MgGeN2 (space group Cm), interstitial N; hybrid DFT (HSE06); transition level above valence band (+2/+1) 0.08 eV; transition level below conduction band (+2/+1) 2.68 eV; transition level above valence band (+1/0) 0.93 eV; transition level below conduction band (+1/0) 1.83 eV; transition level above valence band (0/-1) 1.91 eV; transition level below conduction band (0/-1) 0.85 eV
m-ZrO₂, Y atom occupying a Zr lattice site paired with a Cl atom occupying an O lattice site (YZr–ClO); hybrid DFT (HSE06); transition level above valence band (0/-1) 4.94 eV; transition level below conduction band (0/-1) 0.27 eV
BaSc₂Te₄ (space group Pnma), Mg atom occupying a Sc lattice site (MgSc), 4c (0.06, 0.25, 0.39); hybrid DFT (HSE06); transition level above valence band (0/-1) 0.02 eV; transition level below conduction band (0/-1) 1.02 eV
wurtzite GaN (space group P6₃mc), missing Ga atom paired with a Si atom occupying a Ga lattice site (VGa–SiGa); hybrid DFT (HSE06); transition level above valence band (+1/0) 0.94 eV; transition level below conduction band (+1/0) 2.26 eV; transition level above valence band (0/-1) 1.48 eV; transition level below conduction band (0/-1) 1.72 eV; transition level above valence band (-1/-2) 1.86 eV; transition level below conduction band (-1/-2) 1.33 eV
Ca3Ge4 (space group P63/m), Al on Ge's site, site 6h at 0.37 0.06 0.25; hybrid DFT (HSE06); transition level above valence band (0/-1) 0.43 eV; transition level below conduction band (0/-1) 0.27 eV
AgGaSiS4 (space group I-4), Ga vacancy; hybrid DFT (HSE06) (remark: further charges may be stable); transition level above valence band (+2/+1) 0.34 eV; transition level below conduction band (+2/+1) 3.21 eV; transition level above valence band (+1/-1) 1.20 eV; transition level below conduction band (+1/-1) 2.36 eV; transition level above valence band (-1/-3) 1.89 eV; transition level below conduction band (-1/-3) 1.67 eV
K₂Au₂SnS₄ (space group P1̄), Sb atom occupying a Sn lattice site (SbSn); r2SCAN+rVV10 with HSE06 band edges; transition level above valence band (+1/0) 1.41 eV; transition level below conduction band (+1/0) 1.25 eV; transition level above valence band (0/-1) 1.74 eV; transition level below conduction band (0/-1) 0.93 eV
sillenite-type Bi₁₂GeO₂₀, missing O atom (VO), 8c (0.1, 0.1, 0.1); hybrid DFT (HSE06) (remark: further charges may be stable); transition level above valence band (+2/0) 2.49 eV; transition level below conduction band (+2/0) 1.14 eV
ordered GaAs₀.₂₅P₀.₇₅ (space group P4̄3m), H in an interstitial position (Hᵢ); r2SCAN with HSE06 band edges; transition level above valence band (+1/-1) 1.11 eV; transition level below conduction band (+1/-1) 0.83 eV
CaTi2O5 (space group Pbam), interstitial H; hybrid DFT (HSE06); transition level above valence band (+1/0) 3.78 eV; transition level below conduction band (+1/0) 0.51 eV; transition level above valence band (0/-1) 4.11 eV; transition level below conduction band (0/-1) 0.18 eV
wurtzite AlN (space group P6₃mc), Ti atom occupying an Al lattice site (TiAl); hybrid DFT (HSE06); transition level above valence band (+1/0) 3.56 eV; transition level below conduction band (+1/0) 2.04 eV; transition level above valence band (0/-1) 4.95 eV; transition level below conduction band (0/-1) 0.65 eV
Li₃HoSb₂ (space group P3̄m1), Mg atom occupying a Ho lattice site (MgHo); hybrid DFT (HSE06) (remark: 4f levels left out); transition level above valence band (0/-1) 0.00 eV; transition level below conduction band (0/-1) 0.14 eV